crystal & system & method & remark & result \\
\hline
amorphous SiO2 surface at a coverage of 4.1 OH per nm² & C atom (in C2H6NSn; bonded to 3 H and N; one of 2 alike) of the adsorbed product of the step O-H* + (O)2Sn(NMe2)2* → (O)3Sn(NMe2)* + HNMe2 (earlier: Sn(NMe2)4 binds at O-H and loses NMe2 as HNMe2, then the grafted group loses NMe2 as HNMe2 to another O-H), coverage 0.69 per nm² & HSE06 ΔSCF on r2SCAN+rVV10 geometries & not checked against measurements; one small patch, and a learned potential made the glass; the surface is metastable, as it has a lower form; the product may have lower forms & ΔBE(C 1s) relative to C bound to 3 H and N in TDMASn vapor 0.36 eV \\
clean AlN(10-10) & C atom (in C2H6N; bonded to 3 H and N; C-N 1.47 Å) of the adsorbed product of the step Hf(NMe2)4 → Hf(NMe2)3* + NMe2*, coverage 1.08 per nm² & HSE06 ΔSCF on r2SCAN+rVV10 geometries & not checked against measurements; the product may have lower forms & C 1s CLS vs. the C site with one N and 3 H as bonded neighbours in gas-phase TDMAHf -1.07 eV \\